| Compound | Space group | Case | Method | Remark | Calculated occupied-unoccupied gap [eV] |
|---|---|---|---|---|---|
| orthorhombic In2GaPAs2 | Imm2 | neutral As-site vacancy (next to 2 Ga and 2 In), 30-atom supercell | HSE03 | doubtful: the step to a band edge, which was taken from another method's bands, may not hold here | 0.000 |
| trigonal In3Al3P2Sb4 | P3m1 | Se substituting for P (next to 4 In), 1 out of 6 | PBEsol+D3(BJ) | - | 0.000 |